tetragonal RuVNb4 (space group P4/mmm) by PET-OMat-S (machine-learned potential) (remark: without LO-TO splitting) → highest zone-center phonon 253 cm-1